According to WC, Ca₃CdO₄ (space group Pmmm, orthorhombic) (remark: doubtful) has a hole conductivity effective mass (directional harmonic mean) of 1.036 m_e.
At the PBEsol level, Sc₂CF₂ (space group P3̄m1, trigonal) (remark: doubtful) shows a hole conductivity effective mass (directional harmonic mean) of 1.028 m_e.
According to r²SCAN+rVV10, Cd₂TiO₄ (space group C2/m, monoclinic) (remark: doubtful) has a hole conductivity effective mass (directional harmonic mean) of 1.139 m_e.
At the r²SCAN+D3(BJ) level, Cd₃SnSe₄ (space group I4̄2m, tetragonal) shows a hole conductivity effective mass (directional harmonic mean) of 0.764 m_e.
At the r²SCAN level, Li₂LaBiSe₃S (space group Pm, monoclinic) shows a hole conductivity effective mass (directional harmonic mean) of 0.523 m_e, a highest Γ-point phonon frequency of the simulation cell of 265.3 cm-1 and a Li₂LaBiSe₄–Li₂LaBiS₄ mixing energy (P2/m endmembers as reference) of -5.752 meV atom⁻¹.
According to r²SCAN+rVV10, ordered CdSn₀.₅Si₀.₅As₀.₅Sb₁.₅ (space group P1, triclinic) has a hole conductivity effective mass (directional harmonic mean) of 0.071 m_e and a Cd₂Sn₂AsSb₃–Cd₂Si₂AsSb₃ mixing energy (C2 endmembers as reference) of 2.252 meV atom⁻¹.
At the r²SCAN level, InGa2AlO6 (space group P1) (remark: doubtful) shows a hole conductivity effective mass (directional harmonic mean) of 2.425 m_e.
According to LDA, Sn₂PtS₄Se₂ (space group P3m1, trigonal) (remark: doubtful: the gap is so narrow that the bands may be inverted) has a hole conductivity effective mass (directional harmonic mean) of 1.157 m_e.
According to r²SCAN, ordered BaS₀.₂Se₀.₈ (space group Immm, orthorhombic) has a hole conductivity effective mass (directional harmonic mean) of 0.553 m_e, a GH of 23.45 GPa, an aggregate Young's modulus Y (VRH) of 58.81 GPa, a Poisson's ratio (Voigt–Reuss–Hill average) of 0.254 and a longitudinal sound velocity vl (polycrystalline) of 3.858 km/s.
According to PBEsol, Rb₄H₂O₂BrCl (space group Pm, monoclinic) (remark: doubtful) has a hole conductivity effective mass (directional harmonic mean) of 9.286 m_e.
At the r²SCAN level, Ba₂MgTe₂I₂ (space group I4/mmm, tetragonal) shows a hole conductivity effective mass (directional harmonic mean) of 0.583 m_e.
According to r²SCAN, SrLuAuS₃ (space group Cmcm, orthorhombic) has a hole conductivity effective mass (directional harmonic mean) of 0.666 m_e.
According to r²SCAN, LaSnSbS₆ (space group P312, trigonal) has a hole conductivity effective mass (directional harmonic mean) of 1.463 m_e.
According to LDA, LiNbPtZn (space group F4̄3m, cubic) has a hole conductivity effective mass (directional harmonic mean) of 0.210 m_e.
According to PBEsol, ordered In₀.₅Al₀.₅Sb₀.₂₅As₀.₇₅ (space group P4̄m2, tetragonal) (remark: doubtful: the gap is so narrow that the bands may be inverted) has a hole conductivity effective mass (directional harmonic mean) of 0.075 m_e.
According to r²SCAN, Sc₄Ga₃N₇ (space group R3̄m, rhombohedral) has a hole conductivity effective mass (directional harmonic mean) of 0.591 m_e.